Crystal & System & Method & Remark & Adsorption free energy in the harmonic approximation at 200 °C and 10 Pa [eV] & Adsorption free energy in the harmonic approximation at 300 °C and 10 Pa [eV] & Adsorption free energy in the harmonic approximation at 400 °C and 10 Pa [eV] \\
\hline
Ir(211) with adsorbed CF$_{2}$CO & - & RPBE//rev-vdW-DF2 & the same calculation in rev-vdW-DF2 missed its lab check on binding energies & -0.65 & -0.34 & -0.04 \\
Al(CH$_{2}$CHCH$_{2}$)I$_{2}$ adsorbed on IrAl(110) exposing both Al and Ir atoms & - & optB88-vdW//rev-vdW-DF2 & the same calculation in rev-vdW-DF2 missed its lab check on binding energies & -2.00 & -1.68 & -1.37 \\
Rh(111) with adsorbed CH$_{2}$NH & - & r²SCAN+rVV10//rev-vdW-DF2 & the same calculation in rev-vdW-DF2 missed its lab check on binding energies; the slab's lower magnetic state isn't used & -0.62 & -0.35 & -0.08 \\
C2H4 adsorbed on Si-terminated tetragonal MoSi2(112) & - & RPBE//rev-vdW-DF2 & the same calculation in rev-vdW-DF2 missed its lab check on binding energies & 0.56 & 0.82 & 1.08 \\
Mo(111) with adsorbed BF$_{3}$ & - & optB88-vdW//rev-vdW-DF2 & the same calculation in rev-vdW-DF2 missed its lab check on binding energies & -0.05 & 0.19 & 0.43 \\
MoF$_{5}$(ads) on Mo$_{3}$Si(110) with Si termination & - & rev-vdW-DF2 & this method missed its lab check on binding energies; some starts fell apart, so it may be short-lived & -1.36 & -1.05 & -0.75 \\
WOF3 adsorbed on W(110) & - & rev-vdW-DF2 & this method missed its lab check on binding energies & -3.07 & -2.76 & -2.46 \\
atomic Cl adsorbed on Si/Ti-terminated C54-TiSi2(131) (axes a < b < c) & - & r²SCAN+rVV10//rev-vdW-DF2 & the same calculation in rev-vdW-DF2 missed its lab check on binding energies & -3.38 & -3.19 & -2.99 \\
Ni(CH2CHCH2)2 adsorbed on Ni-terminated δ-Ni2Si(100) (axes b < a < c) & - & rev-vdW-DF2 & this method missed its lab check on binding energies & -1.50 & -1.21 & -0.93 \\
SiH3OC(CH3)(CHC(CH3)(O)) adsorbed on Sc/Si-terminated ScSi(010) (axes c < a < b) & - & RPBE//rev-vdW-DF2 & the same calculation in rev-vdW-DF2 missed its lab check on binding energies; the program warned about an electronic state; a lower, chelated state may have been missed & -0.23 & 0.10 & 0.42 \\
Al(N(CH3)2)2F adsorbed on Al-terminated γ-TiAl(110) & - & rev-vdW-DF2 & this method missed its lab check on binding energies & -1.33 & -1.01 & -0.70 \\
Ru(0001) with adsorbed CHCCHCCHCHO & - & rev-vdW-DF2 & this method missed its lab check on binding energies & -4.80 & -4.45 & -4.10 \\
MoOCl$_{2}$ adsorbed on the Mo/N-terminated (001) surface of β-Mo$_{2}$N & - & RPBE//rev-vdW-DF2 & the same calculation in rev-vdW-DF2 missed its lab check on binding energies; some starts fell apart, so it may be short-lived & -1.73 & -1.43 & -1.13 \\
Al(C2H5)2(acac) adsorbed on Al-terminated θ-CuAl2(001) & acac: acetylacetonate & r²SCAN+rVV10//rev-vdW-DF2 & the same calculation in rev-vdW-DF2 missed its lab check on binding energies & -0.45 & -0.12 & 0.21 \\
N$_{2}$ on MnP-type RhSi(011), Si-terminated, in the b < a < c axis setting & - & rev-vdW-DF2 & this method missed its lab check on binding energies & 0.76 & 0.92 & 1.09 \\
adsorbate cyclo[C(CH$_{2}$CH$_{3}$)CH$_{2}$CH$_{2}$CH$_{2}$CH] on a CoAl(110) slab with Al and Co both in the terminating layer & - & rev-vdW-DF2 & this method missed its lab check on binding energies & 0.24 & 0.53 & 0.81 \\
Al(C$_{2}$H$_{5}$)$_{3}$ adsorbed on NiAl(110) exposing both Al and Ni atoms & - & r²SCAN+rVV10//rev-vdW-DF2 & the same calculation in rev-vdW-DF2 missed its lab check on binding energies & 0.06 & 0.35 & 0.64 \\
CpH adsorbed on Si-terminated IrSi(011) (axes b < a < c) & - & optB88-vdW//rev-vdW-DF2 & the same calculation in rev-vdW-DF2 missed its lab check on binding energies & -0.29 & 0.00 & 0.29 \\
cyclopentadiene on the Pt(111) surface & - & r²SCAN+rVV10//rev-vdW-DF2 & the same calculation in rev-vdW-DF2 missed its lab check on binding energies & -1.38 & -1.09 & -0.80 \\
adsorbed SiH$_{3}$OC(CH$_{3}$)(CHC(CH$_{3}$)(O)) on CoSi$_{2}$(111) with Si termination & - & optB88-vdW//rev-vdW-DF2 & the same calculation in rev-vdW-DF2 missed its lab check on binding energies; a lower, chelated state may have been missed & 0.20 & 0.49 & 0.79 \\
CH$_{3}$N(CH$_{3}$)CH$_{2}$CH$_{2}$NCH$_{2}$ adsorbed on NiSi(111) exposing both Ni and Si atoms & - & RPBE//rev-vdW-DF2 & the same calculation in rev-vdW-DF2 missed its lab check on binding energies & 0.65 & 0.98 & 1.31 \\
adsorbate cyclo[CH$_{2}$CH$_{2}$CH$_{2}$CHCH] on a Ti$_{5}$Si$_{3}$(0001) slab with Si and Ti both in the terminating layer & - & r²SCAN+rVV10//rev-vdW-DF2 & the same calculation in rev-vdW-DF2 missed its lab check on binding energies; run without spin, with rev-vdW-DF2's change with spin added; the program warned about an electronic state & -0.83 & -0.55 & -0.27 \\
Cu(111) with adsorbed Al(CH$_{3}$)$_{2}$I & - & rev-vdW-DF2 & this method missed its lab check on binding energies & -0.34 & -0.08 & 0.18 \\
surface-bound Al(N(CH$_{3}$)$_{2}$)3 on RhAl (110), Al/Rh-terminated & - & optB88-vdW//rev-vdW-DF2 & the same calculation in rev-vdW-DF2 missed its lab check on binding energies & -1.37 & -1.06 & -0.76 \\